At the vdW-DF3-opt2 level, trigonal lanthanum yttrium copper oxide LaYCu₂O₄ (P3̄m1) shows a calculated smallest direct gap of 2.658 eV.